Calculated properties

bare W(110), tetrakis(dimethylamido)zirconium adsorbed on a full inhibitor layer of aniline (bound by aniline → C6H6N* + ½ H2; 2.0 per nm²), 1.48 nm² cell
functional: r2SCAN+rVV10
remark: its electronic state is in doubt
shortest distance from the molecule's H to the surface's W: 2.41 Å
height of the precursor Zr atom above the topmost heavy atom of the undisturbed layer: 3.3 Å
net charge of the adsorbed molecule by Bader charge analysis: -0.02 e